- bare (111) face of copper, tetrakis(dimethylamido)hafnium adsorbed on a full inhibitor layer of butanoic acid (bound by nPrCOOH → C4H7O2* + ½ H2; 6.1 per nm²), less one molecule per cell,, 10 Pa gas pressure, 1.48 nm² cell: transition-state theory on r2SCAN+rVV10 (remark: not checked against measurements; with estimated vibrations) log10(θ) at adsorption-desorption equilibrium for the intact molecule, 250 °C, reactions ignored -10.1
- TiN(100) (clean surface), Mo(CO)6 adsorbed on a full inhibitor layer of acetic acid (bound by AcOH → C2H3O2* + ½ H2; 5.6 per nm²), less one molecule per cell,, 10 Pa gas pressure, 1.78 nm² cell: transition-state theory on optB88-vdW//r2SCAN+rVV10 (remark: not checked against measurements; with estimated vibrations) log10(θ) at adsorption-desorption equilibrium for the intact molecule, 250 °C, reactions ignored -5.6
- amorphous HfO2 with 6.7 OH per nm², reaction O-[C6H15Si]* + Hf(NMe2)4 → O-Hf(NMe2)3* + [C6H15Si]NMe2 (Hf(NMe2)4 = tetrakis(dimethylamido)hafnium) at a full inhibitor layer of butyl(dimethylamino)dimethylsilane (bound by SiMe2(nBu)(NMe2) + H* → SiC6H15* + C2H7N; 2.5 per nm²), less one molecule per cell,, 1.19 nm² cell: rev-vdW-DF2//r2SCAN+rVV10 (remark: not checked against measurements; one patch of a glass that a learned potential made; other bonds change too) reaction energy from the separated reactants to the adsorbed products 0.29 eV, energy of the separated products relative to the separated reactants -1.04 eV
- bare (0001) face of ruthenium, H2 adsorbed on a full inhibitor layer of benzaldehyde (bound by benzaldehyde → C7H5O* + ½ H2; 2.5 per nm²), 10 Pa gas pressure, 1.57 nm² cell: transition-state theory on r2SCAN+rVV10 (remark: this method missed its lab check on layers' densities and losses; includes a rearrangement of the surface) log10(θ) at adsorption-desorption equilibrium for the intact molecule, 250 °C, reactions ignored -9.4
- bare (110) face of tungsten, reaction [C6H5N]H* + Hf(NMe2)4 → [C6H5N]Hf(NMe2)3* + HNMe2 (Hf(NMe2)4 = tetrakis(dimethylamido)hafnium) at a full inhibitor layer of aniline (bound by aniline → C6H6N* + ½ H2; 2.7 per nm²), 10 Pa gas pressure, 1.48 nm² cell: transition-state theory on optB88-vdW//r2SCAN+rVV10 (remark: not checked against measurements; with estimated vibrations) Arrhenius Ea of the reaction from the adsorbed state at 250 °C 0.91 eV, log10 of the rate constant from the adsorbed state in s⁻¹ at 250 °C -0.2, base-10 logarithm of the reverse rate coefficient in s⁻¹ at 250 °C 3.7, log10 of the reactive sticking probability at 250 °C -9.7
- hydroxylated SiO2(101) in the α-cristobalite phase with 4.9 single (Q³) silanol sites per nm², reaction Ru(PhEt)(Et-chd) → Ru(PhEt)* + Et-chd (with further changes of bonds; Ru(PhEt)(Et-chd) = (1-ethyl-1,4-cyclohexadiene)(ethylbenzene)ruthenium), A = 1.63 nm² per cell: HSE06-D3(BJ)//r2SCAN+rVV10 (remark: not checked against measurements; other bonds change too) reaction energy from the separated reactants to the adsorbed products 0.33 eV, energy of the separated products relative to the separated reactants 0.67 eV, product desorption energy 0.34 eV
- amorphous Si3N4 with 4.3 F and 4.3 NH per nm², methoxo(methyl)bis(methylcyclopentadienyl)hafnium adsorbed, 1.16 nm² cell: transition-state theory on ωB97M-V//r2SCAN+rVV10 (remark: not checked against measurements; one patch of a glass that a learned potential made; the slab has a lower form) Arrhenius activation energy Ea,des for desorption of the intact molecule, T = 250 °C 1.03 eV, log10 of the molecular desorption rate constant in s⁻¹ at 150 °C 6.6, log10 of the molecular desorption rate constant in s⁻¹ at 250 °C 9.0, log10 of the molecular desorption rate constant in s⁻¹ at 350 °C 10.6, log10 of the molecular desorption rate constant in s⁻¹ at 450 °C 11.7
- theta-TaN(0001), NH-terminated, with NH filling all sites of the next N layer, reaction N-H* + Ru(EtCp)2 → N-Ru(EtCp)* + EtCpH (Ru(EtCp)2 = bis(ethylcyclopentadienyl)ruthenium), A = 0.89 nm² per cell: RPBE//r2SCAN+rVV10 (remark: r2SCAN+rVV10 missed its lab check on barriers; a structure isn't fully relaxed; crowded by its periodic images; its electronic state is in doubt) ETS − EIS, with the adsorbed state as initial state (IS) 4.10 eV, TS energy relative to separated reactants 4.59 eV
- amorphous WO3 with 4.1 OH per nm² (a model of tungsten's native oxide), carrying the product of O-H* + Ru(dmpd)2 → O-Ru(dmpd)* + Hdmpd, reaction Ru(dmpd)* + H2 → RuH(dmpd)* + H* (with that H on an atom that held the fragment), 1.46 nm² cell: rev-vdW-DF2//r2SCAN+rVV10 (remark: not checked against measurements; an unconfirmed saddle; one patch of a glass that a learned potential made; the path was followed in a higher electronic state; the precursor's own reaction is doubtful) ETS − EIS, with the adsorbed state as initial state (IS) 1.47 eV, TS energy relative to separated reactants 1.02 eV
- hydroxylated rutile SnO2(110) (4.7 terminal and 4.7 bridging OH per nm²), reaction O-[C3H9Si]* + MoO2Cl2 → O-MoO2Cl* + [C3H9Si]Cl at a full inhibitor layer of (dimethylamino)trimethylsilane (bound by SiMe3(NMe2) + H* → SiC3H9* + C2H7N; 2.3 per nm²), 10 Pa gas pressure, 1.29 nm² cell: transition-state theory on HSE06-D3(BJ)//r2SCAN+rVV10 (remark: not checked against measurements; an unconfirmed saddle; sensitive to the slab's thickness; with estimated vibrations) log10 of the rate constant from the adsorbed state in s⁻¹ at 400 °C -4.2
- hydroxylated monoclinic ZrO2(-111), with 4.5 bridging OH per nm², carrying the product of O-H* + Ru(EtCp)(dmpd) → O-Ru(EtCp)* + Hdmpd, reaction Ru(EtCp)* + H2 → RuH* + EtCpH, 1.33 nm² cell, gas at 10 Pa: transition-state theory on ωB97M-V//r2SCAN+rVV10 (remark: not checked against measurements; a barrierless path may exist; from a constrained structure, not a true saddle; includes a rearrangement of the surface; with estimated vibrations) log10 of the rate constant from the adsorbed state in s⁻¹ at 250 °C 9.6
- amorphous TiO2 with 4.1 OH/nm² after O-H* + Mo(cht)(CO)3 → O-Mo(CO)3(cht·H)*, reaction Mo(CO)3(cht·H)* + H2 → Mo(CO)2(cht·H)(H2)* + CO, A = 1.46 nm² per cell: ωB97M-V//r2SCAN+rVV10 (remark: not checked against measurements; one patch of a glass that a learned potential made) reaction energy from the separated reactants to the adsorbed products 0.36 eV, energy of the separated products relative to the separated reactants 0.71 eV, product desorption energy 0.35 eV
- (0001) surface of wurtzite CoO bearing 5.7 bridging OH groups per square nanometre, representing cobalt native oxide, reaction Ru(tmm)(CO)3 → C7H5O3Ru* + H* (by C-H scission, and then H2O leaves to the gas; Ru(tmm)(CO)3 = tricarbonyl(trimethylenemethane)ruthenium) at a full inhibitor layer of aniline (bound by aniline + OH* → C6H6N* + H2O; 3.6 per nm²), 10 Pa gas pressure, 1.40 nm² cell: transition-state theory on r2SCAN+rVV10 (remark: not checked against measurements; an upper limit; from a constrained structure, not a true saddle; with estimated vibrations) Arrhenius Ea of the reaction from the adsorbed state at 250 °C 1.82 eV, log10 of the pre-exponential factor for the reaction from the adsorbed state in s⁻¹ at 250 °C 12.9, log10 of the rate constant from the adsorbed state in s⁻¹ at 250 °C -4.6, log10 of the reactive sticking probability at 250 °C -16.5
- bare Mo(110), reaction InCp → In* + C5H5* (InCp = (cyclopentadienyl)indium) at a full inhibitor layer of (dimethylamino)trimethylsilane (bound by SiMe3(NMe2) → SiC5H14N* + ½ H2; 2.0 per nm²), less one molecule per cell,, 1.54 nm² cell: r2SCAN+rVV10 (remark: not checked against measurements) TS energy relative to separated reactants -2.06 eV, ETS − EIS, with the adsorbed state as initial state (IS) 0.38 eV, change in transition-state energy due to the inhibitor (inhibited − uninhibited, most favorable site on each) 0.53 eV, reaction energy from the separated reactants to the adsorbed products -2.99 eV
- clean (010) surface of orthorhombic NiSi (Pnma, b < a and b < c), reaction Ru(EtCp)2 → C14H17Ru* + H* (by C-H scission; Ru(EtCp)2 = bis(ethylcyclopentadienyl)ruthenium), A = 1.13 nm² per cell: RPBE//r2SCAN+rVV10 (remark: r2SCAN+rVV10 missed its lab check on barriers; a higher saddle may lie on the way; crowded by its periodic images; the adsorbed molecule has a nearly broken bond; the slab has a lower form) ETS − EIS, with the adsorbed state as initial state (IS) 0.97 eV
- Si(100)-(2×1):NH2,H (one pair per dimer, NH2 confined to one side of the dimer row), reaction N-H* + MoCl5 → N-MoCl4* + HCl, A = 1.18 nm² per cell: HSE06-D3(BJ)//r2SCAN+rVV10 (remark: r2SCAN+rVV10 missed its lab check on barriers; a higher saddle may lie on the way; includes a rearrangement of the surface; the adsorbed molecule has a nearly broken bond; the saddle covers only part of the step; the saddle may be that of another motion) ETS − EIS, with the adsorbed state as initial state (IS) 1.79 eV